Calculated properties

ordered Hf0.5Ti0.5O2 (010) in #11, 3.8 Å thick by optB88-vdW -> ionisation energy 7.86 eV
zinc germanium nitride (11-20) in #160, 9.7 Å thick by LDA+U -> ionisation energy 5.88 eV
wurtzite magnesium telluride (10-10), 4.0 Å thick by PW91 -> ionisation energy 5.86 eV
tetragonal silver gallium sulfide (110), 6.1 Å thick by PBE+D3 -> ionisation energy 5.96 eV
ordered SnS0.5Se1.5 in #11, freestanding sheet, 3 ML by DFT (r2SCAN) (remark: doubtful) -> ionisation energy 6.42 eV
AlAs4BGa2 (11-20) in #156, 3.8 Å thick by DFT-PBEsol -> ionisation energy 5.32 eV
AuRbS, (100) surface slab, around 10 angstroms thick, outermost gold swapped out for thallium by MS2 -> ionisation energy 4.61 eV
scheelite-type calcium selenate (001), 11.6 Å thick by DFT-PBEsol -> ionisation energy 7.60 eV
SSeZr in #164, freestanding sheet, 1L by hybrid DFT (HSE06) (remark: doubtful) -> ionisation energy 6.33 eV
BiSbSe2Te in #160, freestanding sheet, 2 ML by PBE+D3(BJ) -> ionisation energy 5.29 eV
lithium gallate (001) in #141, 10.7 Å thick by DFT-PBEsol -> ionisation energy 5.62 eV
In3P2As in P3m1, (11-20) surface, 6.4 Å film by B3LYP -> ionisation energy 5.63 eV
SC16 gallium arsenide (001) in #205, 3.5 Å thick by DFT (LDA) -> ionisation energy 5.55 eV [lab value: GaAs (F-43m): ionisation energy = 5.55 eV ((001) face, c(2x8) reconstruction, work function plus Fermi level position)]
rutile-type silica (001), 8.0 Å thick by PBE+D3(BJ) -> ionisation energy 6.68 eV [lab value: SiO2 (amorphous): ionisation energy = 9.4 eV]
zinc-blende Si0.5Ge0.5 (110), 5.9 Å slab, dangling bonds saturated with H by HSEsol -> ionisation energy 5.15 eV
1T-PtSe2 in P-3m1, sheet, 2 layers by PBE+D3(BJ) -> ionisation energy 4.80 eV
ferroelectric orthorhombic hafnium oxide (100), 5.2 Å thick by DFT-PBEsol -> ionisation energy 7.42 eV
TiSiC2 in P63mc, (10-10) surface, 11.2 Å film by DFT (LDA) -> ionisation energy 5.06 eV
WSSe, Sb substituting for S in a sheet, 1 in 12 by hybrid DFT (HSE06) (remark: doubtful) -> ionisation energy 5.32 eV
AlAs2Ga2Sb (010) in #8, 8.4 Å thick by DFT-PBE -> ionisation energy 4.93 eV
beta-germanium nitride (0001) in #176, 6.2 Å thick by DFT (LDA) -> ionisation energy 6.32 eV
ZrO2 in P42/nmc, (100) surface, 7.2 Å film by DFT-PBEsol -> ionisation energy 6.06 eV
AgInS2 in Pna21, (010) surface, 4.1 Å film by SCAN -> ionisation energy 6.19 eV
ordered Cd0.5Hg0.5Te (11-20) in #156, 9.2 Å thick by PBEsol+D3(BJ) -> ionisation energy 5.21 eV